Simulation summary

AlZn3Sr3 (P-1, #2), neutral point defect V_Zn (next to 1 Al and 1 Zn), 28 atoms per supercell by rev-vdW-DF2 -> density of states within about 0.4 eV of the Fermi energy 0.746 states/eV per atom
CuAlSTe (I212121), Sn substituting for Al, 1 in 8 by vdW-DF-cx (remark: doubtful: it includes the strain energy of another functional's geometry) -> substitution energy 1.8 eV
Cu2ZnSnS4 (I-4), O substituting for S, 1 in 16 by HSE06 -> calculated widest gap in the density of states around EF 1.294 eV, calculated energy of the lowest unoccupied state relative to the highest occupied state 1.294 eV
YScTa2O8 (P2) by HSE06 -> formation energy -3.4 eV per atom
ScMg2As2 (P-3m1, #164) by HISS -> calculated band gap 0.0 eV
GaNbTiC (P-6m2, #187), point defect Ta_Nb, site fraction 1/8 by r2SCAN -> cell length a 3.083 Å, unit cell dimension c 13.54 Å, average nearest-neighbor distance at the 3-coordinate dopant site 2.177 Å, per-atom volume change ΔV/V0 -0.129 %
BiSc2Se (C2/m, #12) by PET-MAD-S 1.6 (machine-learned potential) -> volume 23 Å³/atom
TaRu2 (I41/amd) by r2SCAN+SOC -> density of states within about 0.4 eV of the Fermi energy 0.897 states/eV per atom